DFT results

Calculations on CrVO4-type InPO4 in Cmcm (temperature: 300) with Boltzmann equation in PET-MAD, on a structure that the potential relaxed and DFT didn't yield a coherence fraction κ$_{C}$/κ$_{L}$ at 300 K (MLIP, BTE) of 2 %, a fraction of the scattering of heat-carrying phonons arising from four-phonon (4ph) processes at 300 K in a Boltzmann transport calculation with a machine learning interatomic potential (MLIP) of 8 % and a mean free path above which phonons carry half of the heat at 300 K (Boltzmann transport, machine-learned potential) of 34.8 nm.

Calculations on mercury tin selenide (Hg$_{2}$SnSe$_{4}$) in I$\bar{4}$ (temperature: 300) with Boltzmann equation in PET-MAD, on a structure that the potential relaxed and DFT didn't yield a coherence fraction κ$_{C}$/κ$_{L}$ at 300 K (MLIP, BTE) of 9 %, a fraction of the scattering of heat-carrying phonons arising from four-phonon (4ph) processes at 300 K in a Boltzmann transport calculation with a machine learning interatomic potential (MLIP) of 26 % and a mean free path above which phonons carry half of the heat at 300 K (Boltzmann transport, machine-learned potential) of 45.0 nm.

Calculations on strontium gallium phosphide (SrGa$_{2}$P$_{2}$) in R$\bar{3}$m (temperature: 300) with Boltzmann equation in PET-MAD, on a structure that the potential relaxed and DFT didn't yield a coherence fraction κ$_{C}$/κ$_{L}$ at 300 K (MLIP, BTE) of 1 %, a fraction of the scattering of heat-carrying phonons arising from four-phonon (4ph) processes at 300 K in a Boltzmann transport calculation with a machine learning interatomic potential (MLIP) of 8 % and a mean free path above which phonons carry half of the heat at 300 K (Boltzmann transport, machine-learned potential) of 48.5 nm.

With Boltzmann equation in PET-MAD, on a structure that the potential relaxed and DFT didn't, we obtain for B2O3 in C2 (temperature: 300) a coherence fraction κ$_{C}$/κ$_{L}$ at 300 K (MLIP, BTE) of 22 %, a fraction of the scattering of heat-carrying phonons arising from four-phonon (4ph) processes at 300 K in a Boltzmann transport calculation with a machine learning interatomic potential (MLIP) of 10 % and a mean free path above which phonons carry half of the heat at 300 K (Boltzmann transport, machine-learned potential) of 4.7 nm.

Calculations on KRh2SbO6 in R-3 (temperature: 300) with Boltzmann equation in PET-MAD, on a structure that the potential relaxed and DFT didn't yield a coherence fraction κ$_{C}$/κ$_{L}$ at 300 K (MLIP, BTE) of 3 %, a fraction of the scattering of heat-carrying phonons arising from four-phonon (4ph) processes at 300 K in a Boltzmann transport calculation with a machine learning interatomic potential (MLIP) of 8 % and a mean free path above which phonons carry half of the heat at 300 K (Boltzmann transport, machine-learned potential) of 20.7 nm.

With Boltzmann equation in PET-MAD, on a structure that the potential relaxed and DFT didn't, we obtain for dzharkenite (iron diselenide) (temperature: 300) a coherence fraction κ$_{C}$/κ$_{L}$ at 300 K (MLIP, BTE) of 2 %, a fraction of the scattering of heat-carrying phonons arising from four-phonon (4ph) processes at 300 K in a Boltzmann transport calculation with a machine learning interatomic potential (MLIP) of 5 % and a mean free path above which phonons carry half of the heat at 300 K (Boltzmann transport, machine-learned potential) of 40.3 nm.

With Boltzmann equation in PET-MAD, on a structure that the potential relaxed and DFT didn't, we obtain for double perovskite Ba$_{2}$ScNbO$_{6}$ (temperature: 300) a coherence fraction κ$_{C}$/κ$_{L}$ at 300 K (MLIP, BTE) of 7 %, a fraction of the scattering of heat-carrying phonons arising from four-phonon (4ph) processes at 300 K in a Boltzmann transport calculation with a machine learning interatomic potential (MLIP) of 11 %, a mean free path above which phonons carry half of the heat at 300 K (Boltzmann transport, machine-learned potential) of 9.3 nm, a lattice contribution to the a-axis thermal conductivity at 300 K (MLFF + BTE) of 7.23 W/m·K, a MLIP-BTE κ$_{l}$ ∥ b at 300 K of 7.23 W/m·K and a lattice contribution to the c-axis thermal conductivity at 300 K from Boltzmann transport theory with a machine learning potential (MLP) of 7.23 W/m·K.